First-principles data

Ru(acac)3 adsorbed on Ru(10-15) precovered with 1.2 acac per nm² (1.69 nm² cell, acac: acetylacetonate) was studied in rev-vdW-DF2, where its net adsorbate charge (Bader partitioning of the electron density) equals -1.27 e, its change in work function due to adsorption equals -0.85 eV and its wavenumber of the stiffest harmonic adsorbate mode equals 3093 cm^-1. Within rev-vdW-DF2, MoOCl₃ adsorbed on CO-precovered Mo(110) with 10.7 CO per nm² (surface cell area 1.12 nm²) (remark: an adsorbed state may be short-lived; it may split as it lands) is found to have a net adsorbate charge (Bader partitioning of the electron density) of -0.74 e, a change in work function due to adsorption of 0.07 eV and a wavenumber of the stiffest harmonic adsorbate mode of 578 cm^-1.